Within LAK on r²SCAN geometries, an O atom (bonded to 1 In and 2 Ga; 2.92 Å from the defect) at an O vacancy (charge +2; the missing O was bonded to 1 In and 2 Ga; nearest metals Ga at 1.9 Å, In at 2.5 Å, Ga at 2.7 Å, In at 3.4 Å and Ga at 3.5 Å) in In-Ga-O in the amorphous phase (In:Ga at. ratio 1:1) (remark: such values missed their lab check; a learned potential made the glass; includes a lasting rearrangement of the glass) is found to have a nuclear quadrupole coupling constant C_Q of ¹⁷O of 3.87 MHz.
Interstitial Ti in B-Nb2O5 [C2/c] was studied in r²SCAN with HSE06 band edges + a polaron self-interaction correction (remark: a lower state may be missing; less sure for a partly filled d or f shell; the host's gap is unsure), where its (3+/4+) transition level above the valence band equals 3.15 eV and its (3+/4+) transition level below the conduction band equals 0.91 eV.
Within harmonic transition-state theory on r²SCAN+rVV10//rev-vdW-DF2, the dissociation step *Rh(PF₃)₂ → *Rh(PF₃) + *PF₃ on the (111) facet of Rh (remark: the same calculation in rev-vdW-DF2 missed its lab check on barriers; an earlier saddle may be higher; the slab's lower magnetic state isn't used) is found to have a log10(kf/s⁻¹) at 200 °C of 12.6, a log10(kf/s⁻¹) at 300 °C of 12.6, a log10(kf/s⁻¹) at 400 °C of 12.6 and a log10 of the site-normalized backward rate constant in s⁻¹ at unit coverages, 300 °C of 11.4.
Within r²SCAN, hydrogen interstitial in low-density a-InGaZnO₄ with a density of 5.53 g cm⁻³ (charge -1, with H bonded to In at 1.99 Å, In at 2.00 Å, and 2.48 Å from the nearest O) (remark: a learned potential made the glass; this method's wavenumbers just missed their lab check) is found to have a frequency of the highest harmonic H mode of 1176 cm^-1 and a Bader charge of the hydrogen atom of -0.48 e.
A Ga dangling bond (backed by three N) with added H (charge +2; 1.1 Å into the amorphous SiO2 from the interface at the Ga face (0001) of GaN; nearest its centre are O at 1.9 Å, Ga at 2.3 Å and H at 2.3 Å) in a stack of slab of GaN with SiO₂-covered polar faces was studied in PBEsol on HSE06 geometries (remark: atoms' shifts narrowly missed their lab check; one small model of the interface; the passivant doesn't stay bonded at the defect; a bond of the stack has broken; the defect has rebonded away from its first site), where its defect-induced initial-state O 1s core-level shift for one atom 1.9 Å from the defect center equals 3.90 eV, its defect-induced initial-state Ga 2p core-level shift for one atom 2.3 Å from the defect center equals 2.11 eV, its defect-induced initial-state O 1s core-level shift for one atom 2.4 Å from the defect center equals 1.50 eV, its defect-induced initial-state Si 2p core-level shift for one atom 2.6 Å from the defect center equals 1.83 eV, its defect-induced initial-state Si 2p core-level shift for one atom 2.7 Å from the defect center equals 1.82 eV and its defect-induced initial-state O 1s core-level shift for one atom 2.7 Å from the defect center equals 1.48 eV.
An O atom (bonded to 3 In; to 4 In without the defect; 2.80 Å from the defect) at an O vacancy (charge +2; the missing O was bonded to 2 In, 1 Ga and 1 Zn; nearest metals Ga at 2.1 Å, In at 2.4 Å, In at 2.5 Å, Zn at 2.7 Å and In at 3.0 Å) in a-In–Ga–Zn–O with cation ratio In:Ga:Zn = 4:2:3 was studied in r²SCAN (remark: not checked against measurements; a learned potential made the glass; without the cell's charged background, about 0.2 eV higher per unit of positive charge; with the core hole its sign may differ), where its ΔEB(O 1s, initial state) with respect to the pristine-film O average equals 0.48 eV and its O 1s binding energy shift without final-state effects, relative to the same atom in the absence of the defect equals 0.23 eV.
Within B3LYP-D4/C-PCM, the second transition state in the aqueous cleavage of the Si-N bond of Si(NH2)2(OH)-NHSiH3 (a cluster model of silicon nitride) by water (3 further explicit waters, in pure water, associative path; at this point: 2 H transfers) is found to have a r(Si–N_leaving) of 1.742 Å and an imag. freq. (abs. value) of 930 cm^-1.
Within r²SCAN, As on N's site at the I2 stacking fault on (0001) in GaN [P63mc] (charge 0) is found to have a Bader charge on As at the site closest to the fault plane of -1.00 e, a distance between arsenic and its closest atom, for As on the site nearest the fault plane of 2.249 Å, a Bader charge of As far from the fault of -1.02 e, a nearest-neighbor distance of As far from the fault of 2.251 Å and a relaxation volume far from the fault of 17.3 Å3.
Within PBEsol, Asᵢ diffusion in β-gallium oxide (path: the lowest for long-range travel along one line, charge +3) (remark: a rival form or path lies close; not checked against measurements) is found to have a ΔP_min, lowest principal value of the transition-state elastic dipole tensor less the orientational average of the ground-state one (P > 0 for expansion) of -16.1 eV, a middle eigenvalue of ΔP = P_saddle − ⟨P_ground state⟩, with ⟨ ⟩ the average over orientations (positive for lattice expansion) of -12.1 eV and a max. principal value of the migration dipole tensor, transition state minus orientational average of the ground state (> 0 for expansion) of 8.6 eV.
Within ωB97M-V//ωB97X-D3(BJ), LaI₂ → LaI + I (gas phase) (remark: not checked against measurements; includes a large, rough spin-orbit shift; a ground state's spin is unsure; spin-contaminated) is found to have a bond dissociation energy D_0 of 3.67 eV.
Within rev-vdW-DF2, the band of the rock of CH2 bonded to C and N (mixed with the rock of CH3 bonded to C; rock of CH3 bonded to N; the higher in wavenumber of 2 such; one mode per cell) at the reacting site after the step O-H* + Hf(NEtMe)4 → O-Hf(NEtMe)3* + HNEtMe on amorphous SiO2 with 4.1 OH per nm² (1.5 nm² cell) (remark: such values missed their lab check in r2SCAN+rVV10; one small patch, and a learned potential made the glass; the product may have lower forms) is found to have a wave number (harmonic) of 1124 cm^-1.
Within r²SCAN, an O atom (bonded to 1 In, 1 Ga and 1 Zn; 3.19 Å from the defect) at an O vacancy holding one H (charge -1; as H on metal; the missing O was bonded to 2 In and 1 Ga; nearest metals Ga at 1.6 Å, In at 1.9 Å, In at 2.3 Å, In at 3.2 Å and Zn at 3.3 Å) in a-In–Ga–Zn–O with cation ratio In:Ga:Zn = 1:2:1 (remark: such values missed their lab check; a learned potential made the glass; metals trap two of the electrons, and in HSE06 such forms are almost never as stable as charge +1; the sign means little, as η is near 1) is found to have a nuclear quadrupole coupling constant C_Q of ¹⁷O of -4.66 MHz and an asymmetry ηQ of the quadrupole coupling tensor of 0.90.
A Si atom (bonded to 4 O at 1.60 to 1.62 Å; 1.7 Å into the amorphous SiO2 from the Si/SiO2 interface at the channel's upper face) in a stack of Al-doped HfO₂/SiO₂ bilayer on the Si(001) substrate was studied in HSE06 (remark: one small model of the interface), where its IAO atomic charge of silicon in the electronic ground state equals 1.84 e.
a perovskite cell of 4 SrTiO₃ units with 1 of its titanium atoms replaced by hafnium ((111) film at 0% biaxial strain, space group P1) was studied in PBEsol (remark: not checked against measurements; for one orientation of the dopants), where its energy of the strained cell relative to the stress-free cell equals 0.8 meV per formula unit and its average biaxial stress (+ tensile, − compressive) equals 0.1 GPa.
Vacancy-mediated migration of Ge in CuAl₂ (copper dialuminide) [No. 140] (on Al's site, paired with a vacancy of Al) was studied in optB86b-vdW on r²SCAN geometries (remark: not checked against measurements; activation energies built on it missed their lab check), where its migration energy along [001] equals 0.61 eV, its upper limit of the migration energy within the (110) plane equals 0.68 eV, its upper-bound activation energy for migration in three dimensions equals 0.95 eV and its peak energy of the highest impurity–vacancy exchange step, measured from the most strongly bound impurity–vacancy pair equals 0.61 eV.
Within HSE06 ΔSCF on r²SCAN+rVV10 geometries, a surface O atom (bonded to 3 Al; accepting an H bond from O; 2.9 Å below the adsorbate-free surface's top heavy atom) beside reacted SiHCl3 (split into Cl2H2OSi (with OH from the slab, with no bond to the surface) and Cl (on Al)) on a-Al₂O₃ with OH coverage of 7.2 nm⁻² (coverage 0.90 per nm²) (remark: its lab check passed, but had no case like this; one small patch, and a learned potential made the glass; the surface is metastable, as it has a lower form; other products may be lower) is found to have a BE(O 1s) relative to E_vac of the surface prior to adsorption (single-line experimental calibration) of 535.73 eV and an O 1s BE shift from the substrate signal of -0.26 eV.
A Pt_Al center in α-aluminum was studied in RPBE (remark: the same calculation in PBEsol missed its lab check), where its isotropic elastic dipole (positive for lattice expansion) equals -3.1 eV.
V_O with added N near the a-Al₂O₃/a-InGaZn₄O₇ interface (0.4 Å into the amorphous Al2O3 from interface 2) was studied in HSE06 (remark: one site in one model; a metastable level; this method missed its lab check), where its +1/0 CTL referenced to the VBM of amorphous InGaZn₄O₇ equals 1.53 eV and its 0/-1 CTL referenced to the VBM of amorphous InGaZn₄O₇ equals 1.52 eV.
Within r²SCAN, interfacial Cu in the Rh(111)/N-TiN(111) coincidence interface (N-terminated TiN) (most stable site, one solute atom per 1.00 nm², matched at 16:13 surface cells, rotated by 13.9°, TiN strained by -0.4% and -0.4%) (remark: an idealized interface, with no sites tried inside the TiN) is found to have a shortest Cu-N distance from the solute of 2.22 Å, a shortest Cu-Rh distance from the solute of 2.56 Å, a net Bader charge of the Cu solute of 0.40 e and a Voronoi volume of the Cu solute of 12.9 Å3.
An O atom (bonded to 2 In and 2 Ga; 3.89 Å from the defect) at interstitial H (charge -1; as H on metal; nearest metals In at 1.8 Å, Ga at 1.9 Å, Ga at 3.2 Å, In at 3.3 Å and Ga at 3.7 Å) in In-Ga-O in the amorphous phase (In:Ga at. ratio 1:2) was studied in r²SCAN (remark: such values missed their lab check; a learned potential made the glass; usually not the lowest form at this charge), where its nuclear quadrupole coupling constant C_Q of ¹⁷O equals -2.72 MHz and its asymmetry ηQ of the quadrupole coupling tensor equals 0.60.
Within r²SCAN+rVV10, K single atom on pristine 1T-phase ZrS₂ monolayer, free-standing (where it lands) is found to have a QB(K) of 0.90 e and a minimum K–S distance of 3.08 Å.
Within r²SCAN-D4/SMD//B3LYP-D4, the aqueous cleavage of the Si-H bond of Si(SiH3)(OH)2-H (a cluster model of silicon) by OH⁻ (3 further explicit waters, etchant at 1 mol/L, associative path) (remark: this method missed its lab check) is found to have a largest free energy barrier at 25 °C measured from the reactants or any preceding minimum of 44.5 kJ mol⁻¹ and a log10 k (Eyring, per bond, k in s⁻¹, 25 °C, 1 M etchant) of 5.0.
Within rev-vdW-DF2, CH₃/Ru(101̄1) (0.93 nm² cell) (remark: at best metastable in rev-vdW-DF2; a forced packing, past saturation) is found to have an E_ads per adsorbate at 11.9 nm⁻² (average, negative = bound) of -1.64 eV and an E_ads per adsorbate at 13.0 nm⁻² (average, negative = bound) of -1.46 eV.
Within ωB97M-V//ωB97X-D3(BJ), gaseous CFI2⁻ (anion of: fluorodiiodomethyl radical) is found to have a lowest-energy spin multiplicity of 1.
Ga-substituted Al₀.₈₃Sc₀.₁₇N in the layered hexagonal phase, kept flat, with Ga at 8.33% cation-site occupancy (stress-free, one quasi-random Al36Sc8Ga4N48 cell) was studied in PBEsol, where its cell length a equals 3.371 Å and its c-axis lattice parameter equals 4.242 Å.
a single Ni adatom on Cu(111) under 1.5% of biaxial tension was studied in PBEsol (remark: not checked against measurements), where its ΔE_hop, easy direction equals 0.056 eV.
Within HISS, a near-interface O dangling bond bonded to three Hf for a-HfO₂ on 1L-WS₂ (1.9 Å into the amorphous HfO2 from interface 1, Fermi level at the VBM of monolayer WS2, against H2 molecules) (remark: one site in one model; not checked against measurements) is found to have an E^f (q = 0), H-passivated site as reference of 2.90 eV and an E^f (q = -1), H-passivated site as reference of 2.41 eV.
Within LDA, t-phase Hf₀.₅Zr₀.₅O₂ (P42/nmc) with 6.25% Y (cation-site basis) and 1.56% compensating O vacancies (O-site basis) (clamped to the polar phase's (001) plane at 0% biaxial strain, in its own lowest orientation, one quasi-random Hf15Zr15Y2O63 cell) (remark: the same calculation in r2SCAN+rVV10 missed its lab check; the tetragonal cell is distorted, and is tetragonal only on average) is found to have a ΔE vs. polar Pca21 film of 19.3 meV per formula unit.
Within HSE06, a vacancy of La in hexagonal La2O3 [P-3m1] (charge 0, spin 1/2, about C1 symmetry, nucleus: La with 7 O at 2.28 to 2.79 Å, 2.63 Å from the atom with the most spin) (remark: a lower, rearranged state exists; the state is in doubt; the isotropic part lacks core polarization) is found to have a ¹³⁹La Fermi contact hyperfine coupling of -9.19 MHz and a b(¹³⁹La) (A∥ = a_iso + 2b) of 0.55 MHz.
Within ωB97M-V//ωB97X-D3(BJ), anion dissociation (ScOF⁻ → ScO + F⁻, gas phase) (remark: not checked against measurements) is found to have an energy of dissociation at 0 K of 3.87 eV.
Within r²SCAN, polar orthorhombic (Pca21) HfO2 with Ca on 3.12% of the cation sites and compensating vacancies on 1.56% of the O sites (clamped to the polar phase's (111) plane at +2% biaxial strain, in its own lowest orientation, one quasi-random Hf31CaO63 cell) (remark: not checked against measurements) is found to have a ΔE vs. polar Pca21 film of 0.0 meV per formula unit.
Within r²SCAN, a nearest-neighbor Si_Hf–Si_Hf pair in monoclinic hafnium oxide (charge 0) is found to have a q_Bader(O) for one atom 1.4 Å from the defect center of -1.46 e, a q_Bader(O) for one atom 1.9 Å from the defect center of -1.43 e, a mean QTAIM charge q(O) of 2 atoms 2.1 Å from the centre of the defect of -1.46 e, a q_Bader(O) for one atom 2.4 Å from the defect center of -1.52 e, a q_Bader(Hf) for one atom 2.7 Å from the defect center of 2.65 e and a q_Bader(O) for one atom 2.9 Å from the defect center of -1.48 e.